DFT results

HSE06+D3(BJ) predicts that an atomically thin sheet of VPtSe4 (C2/m, monoclinic) (1L) has a net magnetic moment μ of 0.17 μB/atom.